ωB97M-V/C-PCM//B3LYP-D4 run on transformation of SiF2(NH2)2 plus H2O into NH3 plus SiF2(OH)(NH2) under aqueous conditions, purely implicit solvation in pure water, undissociated molecules at 1 M (remark: checked against only a few measurements) finished: free-energy change ΔG from reactants to products at 25 °C = -43.6 kJ mol⁻¹
LC-ωPBE-D3(BJ)/SMD//B3LYP-D4 run on transformation of HBr plus InCl2(SbH2)(H2O) into InBrCl2(H2O) plus SbH3 under aqueous conditions, purely implicit solvation in pure water, undissociated molecules at 1 M (remark: checked against only a few measurements) finished: free-energy change ΔG from reactants to products at 25 °C = -33.9 kJ mol⁻¹
DLPNO-CCSD(T)/CBS//B3LYP-D4 plus ωB97M-V/SMD solvation run on transformation of Zr(OH)3(OHf(OH)3) into Hf(OH)3(OOH) and Zr(OH)4 by reaction with H2O2 under aqueous conditions, purely implicit solvation in pure water, undissociated molecules at 1 M (remark: checked against only a few measurements) finished: free-energy change ΔG from reactants to products at 25 °C = 5.3 kJ mol⁻¹
DLPNO-CCSD(T)/CBS//B3LYP-D4 plus ωB97M-V/SMD solvation run on aqueous reaction CH3COOH + Al(OH)2(NHAl(OH)2(H2O))(H2O) → Al(OH)2(OC(O)(CH3))(H2O) + Al(OH)2(NH2)(H2O), purely implicit solvation in pure water, undissociated molecules at 1 M (remark: checked against only a few measurements) finished: free-energy change ΔG from reactants to products at 25 °C = -45.8 kJ mol⁻¹
PBE0-D3(BJ)/SMD//B3LYP-D4 run on transformation of NH3 plus Si(OH)3(OSiF3) into SiF3(NH2) plus Si(OH)4 under aqueous conditions, purely implicit solvation in pure water, undissociated molecules at 1 M (remark: checked against only a few measurements) finished: free-energy change ΔG from reactants to products at 25 °C = 29.0 kJ mol⁻¹
LC-ωPBE-D3(BJ)/SMD//B3LYP-D4 run on transformation of HCl plus Ga(OH)2(AsH2)(H2O) into AsH3 plus GaCl(OH)2(H2O) under aqueous conditions, purely implicit solvation in pure water, undissociated molecules at 1 M (remark: checked against only a few measurements) finished: free-energy change ΔG from reactants to products at 25 °C = -67.1 kJ mol⁻¹
PBE0-D3(BJ)/SMD//B3LYP-D4 run on the aqueous reaction CH3C(O)OOH + Si(OH)2(GeH3)2 → CH3COOH + Si(OH)2(GeH3)(OGeH3), undissociated molecules at 1 mol/L in pure water, no explicit solvent (remark: checked against only a few measurements) finished: free-energy change ΔG from reactants to products at 25 °C = -450.2 kJ mol⁻¹
ωB97M-V/SMD//B3LYP-D4 run on transformation of Si(CH3)3(OSiH3) plus HCl into SiCl(CH3)3 plus SiH3(OH) under aqueous conditions, purely implicit solvation in pure water, undissociated molecules at 1 M (remark: checked against only a few measurements) finished: free-energy change ΔG from reactants to products at 25 °C = -6.8 kJ mol⁻¹, electronic reaction energy = -7.4 kJ mol⁻¹
ωB97M-V/C-PCM//B3LYP-D4 run on the aqueous reaction H2O + Si(OH)3(CH2OH) → CH3OH + Si(OH)4, undissociated molecules at 1 mol/L in pure water, no explicit solvent (remark: checked against only a few measurements) finished: free-energy change ΔG from reactants to products at 25 °C = -124.0 kJ mol⁻¹
ωB97M-V/SMD//B3LYP-D4 run on transformation of Hf(OH)3(OHfF(OH)2) into HfF(OH)3 and Hf(OH)4 by reaction with H2O under aqueous conditions, purely implicit solvation in pure water, undissociated molecules at 1 M (remark: checked against only a few measurements) finished: free-energy change ΔG from reactants to products at 25 °C = 3.7 kJ mol⁻¹, electronic reaction energy = 38.4 kJ mol⁻¹
LC-ωPBE-D3(BJ)/SMD//B3LYP-D4 run on the aqueous reaction H2O + Zr(OH)3(NHZr(OH)3) → Zr(OH)3(NH2) + Zr(OH)4, undissociated molecules at 1 mol/L in pure water, no explicit solvent (remark: checked against only a few measurements) finished: free-energy change ΔG from reactants to products at 25 °C = -73.9 kJ mol⁻¹
ωB97M-V/SMD//B3LYP-D4 run on transformation of SiF(OSiH3)3 plus H2O2 into SiF(OOH)(OSiH3)2 plus SiH3(OH) under aqueous conditions, purely implicit solvation in pure water, undissociated molecules at 1 M (remark: checked against only a few measurements) finished: free-energy change ΔG from reactants to products at 25 °C = 34.8 kJ mol⁻¹, electronic reaction energy = 36.2 kJ mol⁻¹
PBE0-D3(BJ)/SMD//B3LYP-D4 run on the aqueous reaction HF + C3H12O2Si3 (SMILES O[Si]1(O)C[SiH2]C[SiH2]C1) → SiF(OH)2(CH2SiH2CH2SiH2CH3), undissociated molecules at 1 mol/L in pure water, no explicit solvent (remark: checked against only a few measurements; the continuum hydrates HF too weakly) finished: free-energy change ΔG from reactants to products at 25 °C = -102.5 kJ mol⁻¹
ωB97M-V/SMD//B3LYP-D4 run on transformation of H2O2 plus SiH2(OH)(SiH3) into H2O plus SiH2(OH)(OSiH3) under aqueous conditions, purely implicit solvation in pure water, undissociated molecules at 1 M (remark: checked against only a few measurements) finished: free-energy change ΔG from reactants to products at 25 °C = -537.0 kJ mol⁻¹, electronic reaction energy = -553.7 kJ mol⁻¹
DLPNO-CCSD(T)/CBS//B3LYP-D4 plus ωB97M-V/SMD solvation run on aqueous reaction HF + H10N6OSi4 (SMILES O[Si]12N[SiH]3N[SiH](N[SiH](N3)N1)N2) → H11FN6OSi4 (SMILES N[SiH]1N[SiH]2N[SiH](N1)N[Si](O)(F)N2), purely implicit solvation in pure water, undissociated molecules at 1 M (remark: checked against only a few measurements; the continuum hydrates HF too weakly) finished: free-energy change ΔG from reactants to products at 25 °C = -124.2 kJ mol⁻¹
ωB97M-V/C-PCM//B3LYP-D4 run on transformation of Mo(O)2(OH)(OMo(O)2(OH)) into Mo(O)2Br(OH) and Mo(O)2(OH)2 by reaction with HBr under aqueous conditions, purely implicit solvation in pure water, undissociated molecules at 1 M (remark: checked against only a few measurements) finished: free-energy change ΔG from reactants to products at 25 °C = -19.6 kJ mol⁻¹
ωB97M-V/C-PCM//B3LYP-D4 run on the aqueous reaction HF + Si(OH)3(SiH3) → SiF(OH)3 + SiH4, undissociated molecules at 1 mol/L in pure water, no explicit solvent (remark: checked against only a few measurements) finished: free-energy change ΔG from reactants to products at 25 °C = -165.5 kJ mol⁻¹
LC-ωPBE-D3(BJ)/SMD//B3LYP-D4 run on transformation of H2O plus SiF(OH)2(SiH3) into SiF(OH)3 plus SiH4 under aqueous conditions, purely implicit solvation in pure water, undissociated molecules at 1 M (remark: checked against only a few measurements) finished: free-energy change ΔG from reactants to products at 25 °C = -114.3 kJ mol⁻¹
r2SCAN-D4/SMD//B3LYP-D4 run on aqueous-phase reaction between H3PO4 and Si(OSiH3)3(NHSiH3) giving Si(OSiH3)3(OP(O)(OH)2) and SiH3(NH2), purely implicit solvation in pure water, undissociated molecules at 1 M (remark: checked against only a few measurements) finished: free-energy change ΔG from reactants to products at 25 °C = -27.9 kJ mol⁻¹
DLPNO-CCSD(T)/CBS//B3LYP-D4 plus ωB97M-V/SMD solvation run on transformation of SiF2(SiH3)2 plus H2O2 into SiF2(OOH)(SiH3) plus SiH4 under aqueous conditions, purely implicit solvation in pure water, undissociated molecules at 1 M (remark: checked against only a few measurements) finished: free-energy change ΔG from reactants to products at 25 °C = -97.6 kJ mol⁻¹
DLPNO-CCSD(T)/CBS//B3LYP-D4 plus ωB97M-V/SMD solvation run on HCl + Sc(OH)2(OSc(OH)2(H2O))(H2O) → ScCl(OH)2(H2O) + Sc(OH)3(H2O) in aqueous solution, purely implicit solvation in pure water, undissociated molecules at 1 M (remark: checked against only a few measurements) finished: free-energy change ΔG from reactants to products at 25 °C = -35.0 kJ mol⁻¹
r2SCAN-D4/SMD//B3LYP-D4 run on transformation of S(O)2(OH)(OOH) plus SiH(SiH3)3 into H2SO4 plus SiH(SiH3)2(OSiH3) under aqueous conditions, purely implicit solvation in pure water, undissociated molecules at 1 M (remark: checked against only a few measurements) finished: free-energy change ΔG from reactants to products at 25 °C = -479.2 kJ mol⁻¹
ωB97M-V/C-PCM//B3LYP-D4 run on transformation of HF plus GaCl2(SbH2)(H2O) into GaFCl2(H2O) plus SbH3 under aqueous conditions, purely implicit solvation in pure water, undissociated molecules at 1 M (remark: checked against only a few measurements) finished: free-energy change ΔG from reactants to products at 25 °C = -23.0 kJ mol⁻¹
DLPNO-CCSD(T)/CBS//B3LYP-D4 plus ωB97M-V/SMD solvation run on the aqueous reaction H3PO4 + SiH(OH)(SiH3)2 → H2O + P(O)(OH)2(OSiH(SiH3)2), undissociated molecules at 1 mol/L in pure water, no explicit solvent (remark: checked against only a few measurements) finished: free-energy change ΔG from reactants to products at 25 °C = 0.4 kJ mol⁻¹